First-principles data

formula, system, theory, remark, gallium-69 contact hyperfine constant [MHz], axial hyperfine coupling constant b of ⁶⁹Ga (with A∥ = a + 2b) [MHz]
α-quartz SiO2, "Cu_i–Ga_Si complex, charge +1, spin 1/2, about C1 symmetry, nucleus: Ga with 4 O at 1.74 to 1.91 Å, part of the defect, 2.8 Å from the atom with the most spin", HSE, the isotropic part lacks core polarization, -11.8, 0.52